Simulation summary

1. ordered PbSe0.6Te0.4 (C2/m, #12), at 1.5 GPa: GW (G0W0 from r²SCAN) computed VBM–CBM gap 0.83 eV
2. ordered In0.25Ga0.75Ni (R-3m, #166): WC computed VBM–CBM gap 0.00 eV